Calculated properties

1. rhombohedral ZnFe6 in R-3m, no. 166, (01-12) face: r²SCAN surface formation energy 2.33 J/m^2